Computed values

## 2H-WS2 [P63/mmc, #194], sulfur–tungsten divacancy (Vac_S–Vac_W), 2H polytype, at the measured lattice, charge 0, atom: W with 5 S at 2.28 to 2.42 Å, 2.3 Å from the defect
r2SCAN results
Bader charge of W (ground state): 1.34 e
change in the Bader charge of W (from the perfect crystal): -0.02 e

## clean W(110) surface, surface W atom (bonded to 10 W, and to N and Si of the adsorbate; 0.1 Å above the adsorbate-free surface's top heavy atom) beside reacted SiH3(NiPr2) (split into C6H16NSi (on W) and H (on W)), coverage 0.88 per nm²
r²SCAN on r²SCAN+rVV10 geometries results
remark: other products may be lower
Bader charge of W (ground state): 0.34 e
Bader charge of W (with the core hole, counting its charge): -0.27 e

## 2H-WSe2, P-on-Se substitution (P_Se), 2H polytype, at the measured lattice, charge -1, atom: W with 1 P at 2.44 Å and 5 Se at 2.52 to 2.54 Å, 2.4 Å from the defect
r2SCAN results
Bader charge of W (ground state): 1.05 e
change in the Bader charge of W (from the perfect crystal): -0.03 e

## bare RuAl(110), W atom (in Cl3OW; bonded to O and 3 Cl, and to 2 Ru and Al of the surface) of reacted WOCl4 (split into Cl3OW (on Al and Ru) and Cl (on Al and Ru)), coverage 1.00 per nm²
r²SCAN on r²SCAN+rVV10 geometries results
remark: other products may be lower
Bader charge of W (ground state): 1.75 e
Bader charge of W (with the core hole, counting its charge): 1.29 e
adsorbate's gain of Bader electrons with the core hole (which overstates the charge transfer): 1.24

## bare (001) surface of monoclinic WO3, surface W atom (bonded to 6 O; 1.7 Å below the surface's top heavy atom; one of 4 alike)
r²SCAN on r²SCAN+rVV10 geometries results
remark: less sure, as electrons probably drifted into a level that the hole pulls down
Bader charge of W (with the core hole, counting its charge): 2.91 e

## one W atom on a free-standing 1H-MoSe2 monolayer with an Se tetravacancy, two adjacent sites vacant in both the top and bottom faces, where it lands
r²SCAN+rVV10 results
Bader charge of W: 0.58 e
Hirshfeld moment of W: 0.13 μB
net spin moment: 0 μB
shortest W-Mo distance: 2.43 Å
shortest W-Se distance: 2.49 Å

## one W atom on free-standing monolayer h-BN with a 21.8° tilt boundary of pentagons and heptagons, with N-N bonds, where it lands from below
r²SCAN+rVV10 results
Bader charge of W: 0.14 e
Hirshfeld moment of W: 5.48 μB
net spin moment: 6 μB
shortest W-B distance: 2.59 Å

## hexagonal Ti2AlN [P63/mmc, #194], W-on-Ti substitution (W_Ti)
r2SCAN results
Bader charge of W: -0.46 e
magnetic moment of W: 0.0 μB
relaxation volume: -2.0 Å³
shortest W-N distance: 2.14 Å
shortest W-Al distance: 2.75 Å

## clean Rh(111) surface, W atom (in C5O5W; bonded to 5 C and O, and to 3 Rh of the surface) of the adsorbed product of the step W(CO)5* → W(CO)4* + CO* (earlier: W(CO)6 dissociates at its bond to CO), coverage 1.01 per nm²
r²SCAN on r²SCAN+rVV10 geometries results
remark: the product may have lower forms
Bader charge of W (ground state): 1.59 e
Bader charge of W (with the core hole, counting its charge): 1.21 e
adsorbate's gain of Bader electrons with the core hole (which overstates the charge transfer): 1.04

## orthorhombic Hf0.5Zr0.5O2 between W(001) electrodes with 6.0 more O per nm², W atom (bonded to 2 O at 2.13 to 2.17 Å, 1 Cl at 2.44 Å and 7 W at 2.62 to 3.27 Å; bonded to the added Cl; in the electrode's outer plane that the polarization points towards) at Cl on O's site (1.5 Å into the orthorhombic Hf0.5Zr0.5O2 from the electrode's outer plane that the polarization points towards) in a stack
r2SCAN results
remark: one small model of the interface; the stack has a lower, rebuilt form; includes a wider rearrangement of the stack
Bader charge of W (ground state): 0.75 e

## low-cristobalite SiO2 (101) facet terminated by single silanols at 4.9/nm², W atom (bonded to O and 4 F, and to O of the surface) of intact adsorbed WOF4, coverage 0.61 per nm²
r²SCAN on r²SCAN+rVV10 geometries results
Bader charge of W (ground state): 3.19 e